DFT results

compound, symmetry, case, method, computed energy gap [eV], observed
Rh-In-Sn compound Rh4InSn6, I-42m, "(001) surface plane, d_slab = 4.8 Å", HSE06, 0.00, -
tetragonal iron disilicide, -, "(001) surface plane, d_slab = 20.4 Å", HSE06, 0.00, "bulk FeSi2 (Cmce): band gap = 0.87 eV (direct, optical absorption)"
KFr3BrCl3, Amm2, -, r2SCAN, 4.62, -
Rb2RhCo2S4, Fmmm, "(110) surface, 7.4 Å film", HISS, 0.86, -
thallium indium fluoride TlInF3, I4/mmm, -, HSE06, 3.57, -
Ca-Hf-Ir compound CaHf2Ir2, I4/mmm, "(100) surface plane, d_slab = 6.6 Å", HSE06, 0.00, -
Al3Ga3PAs5, R3, -, HSE06, 1.74, -
thallium copper sulfide TlCu3S2, C2/m, "(110) surface plane, d_slab = 10.9 Å", HSE06, 1.47, -